When Bi substituting for Sb in NbSiSb (space group P4/nmm) (1 in 8) is calculated with HSE12, the density of states N(E) averaged over approximately E_F ± 0.4 eV is 0.147 states/eV per atom.

We ran rev-vdW-DF2 on Bi substituting for Sn (6-fold site) in Sn4SbP2 (space group R-3m) (1 in 16) and found that its density of states N(E) averaged over approximately E_F ± 0.4 eV is 0.339 states/eV per atom.

When a CaNiGa2(1 1 0) slab (space group Cmcm) (3.7 Å film) is calculated with r2SCAN meta-GGA, the surface energy per unit area is 1.13 J/m^2.

We ran mBEEF on a sheet of Zr2SSe3 (space group Pmn21) (1 layer) (remark: doubtful: it includes the strain energy of another functional's geometry) and found that its E_form is -1.51 eV/atom.

We ran HSE06 hybrid DFT on a CaMn4Ge6(0 0 1) slab (space group I-42m) (4.4 Å film) (remark: doubtful) and found that its vacuum work function is 4.36 eV.

We ran r2SCAN+D3(BJ) on a sheet of RuS (space group P4/nmm) (1 layer) and found that its calculated band gap is 0.00 eV.

When a Nb8Ir(0 1 0) slab (space group Fmmm) (9.7 Å film) is calculated with HSE06 hybrid DFT, the calculated band gap is 0.00 eV.

When a neutral O(i) center in Sc4Ru3Si (space group P4/mmm) (32-atom cell, from the pure elements) is calculated with r2SCAN+D3(BJ)-ATM, the defect formation enthalpy ΔH_f is -3.56 eV.